Computed values

KZrTe2, thin (11-20)-oriented layer, about 8 Å thick (on the ordered crystal's own axes), with Rb for the outermost K / DFT-HSE06 / WF 3.15 eV
tetragonal NaFeP [P4/nmm, no. 129], (100) surface plane, 11.3 Å film / DFT-r2SCAN (remark: doubtful) / WF 3.61 eV
rhombohedral FeCu2Al4 [R-3m, no. 166], (10-11) surface plane, 10.5 Å film / DFT-r2SCAN / WF 4.06 eV
tetragonal Fe2CoPd3 [P4/mmm, no. 123], (110) surface plane, 7.5 Å film / DFT-r2SCAN / WF 4.55 eV
tetragonal Ni6SnTe2 [I4mm, no. 107], (100) surface plane, 5.6 Å film / DFT-HSE06 / WF 4.61 eV
CaAuZn3 [Cmcm], (110) surface, 20.5 Å film / vdW-DF3-opt2 / WF 3.99 eV
monoclinic RhCuSe4 [P2/m, no. 10], (100) surface plane, 9.6 Å film / DFT-r2SCAN / WF 5.86 eV
hexagonal La6AlSb2 [P-62m, no. 189], (10-10) surface plane, 22.0 Å film / DFT-HSE06 / WF 2.74 eV
Ba2LaO3 [Immm], (010) surface, 10.6 Å film / DFT-HSE06 / WF 2.46 eV
Hf5Zn3 [P4/mmm], (110) surface, 4.5 Å film / DFT-HSE06 / WF 4.19 eV
CaPd2GaGe [P4/nmm], (100) surface, 4.2 Å film / r²SCAN+rVV10+SOC / WF 3.78 eV
monoclinic Ag7In3 [C2/m, no. 12], (100) surface plane, 14.6 Å film / WC / WF 4.05 eV
tetragonal Hf4CuZn [P4/mcc, no. 124], (101) surface plane, 5.9 Å film / DFT-PBEsol / WF 3.82 eV
tetragonal Pd8Au [I4/mmm, no. 139], (100) surface plane, 4.1 Å film / DFT-HSE06 / WF 4.52 eV
tetragonal V8Au [I4/mmm, no. 139], (100) surface plane, 17.7 Å film / DFT-PBEsol (remark: doubtful: a missing or small moment may come from starting with too little spin, or none) / WF 4.06 eV
triclinic Nb2AgF12 [P-1, no. 2], two-dimensional crystal, 2 layers / rVV10 / WF 8.68 eV
tetragonal Au5Ag4 [I4/mmm, no. 139], (100) surface plane, 4.3 Å film / DFT-PBEsol / WF 4.95 eV
Sr3Al2SnGe [Imm2], (100) surface, 4.3 Å film / DFT-r2SCAN / WF 2.84 eV
BaCa2Mg [P4mm], (110) surface, 11.6 Å film / DFT-PBEsol / WF 2.70 eV
GeTe, Br_Te (2-fold site) in a sheet, 1 in 16 / DFT (LDA) / WF 4.35 eV
rhombohedral ScZrPSe [R3m, no. 160], (11-20) surface plane, 5.5 Å film / r²SCAN+rVV10 / WF 3.61 eV
Mo2GaC MAX phase [P63/mmc], (10-10) surface, 5.3 Å film / DFT-PBEsol / WF 4.55 eV
monoclinic MgGaAs [C2, no. 5], (001) surface plane, 15.0 Å film / WC (remark: doubtful: the cell's symmetry or starting geometry may have kept it from a lower structure) / WF 3.18 eV
Zr3O2, (10-11) film, about 12 Å thick, with Hf for the outermost Zr / HSE03 (remark: doubtful: this k-mesh is coarse for a metal) / WF 2.96 eV
Sn3GeS4Se4, Cl substituting for S (site 3 of 4) in a sheet, 1 in 12 / optPBE-vdW (remark: doubtful) / WF 5.52 eV
orthorhombic Ti3Sn, (010) surface plane, 5.2 Å film / DFT-PBEsol / WF 4.34 eV
rhombohedral IrCu3 [R-3m, no. 166], (11-20) surface plane, 5.2 Å film / DFT (LDA) / WF 4.89 eV
tetragonal BaPtGe3 [I4mm, no. 107], (100) surface plane, 4.6 Å film / BEEF-vdW / WF 3.79 eV
hexagonal Zr3PtPd2Zn3 [P-62m, no. 189], (10-10) surface plane, 18.5 Å film / DFT-PBEsol / WF 3.95 eV
Sb4STe5, P_Te (site 3 of 3) in a sheet, 1 in 10 / DFT (LDA) / WF 5.15 eV
rhombohedral BaNi3 [R-3m, no. 166], (11-20) surface plane, 10.2 Å film / DFT-PBEsol / WF 3.20 eV
Ir6Al2B [Fm-3m], (111) surface, 4.5 Å film / vdW-DF-cx / WF 5.19 eV